DFT results

1. HfZrO₄ [Cmmm], Pb(Zr): r2SCAN meta-GGA d_min(Pb–O), q = 0 2.14 angstrom, Pb dopant offset from the lattice site at q = 0 0.00 angstrom